SCAN run on monoclinic Pb2Sn2SeSTe2 (space group P2/m) (remark: doubtful: the cell and its end members may not have kept one structure) finished: mixing energy relative to PbSnSeTe and PbSnSTe in the P2/m structure = 5.755 meV/atom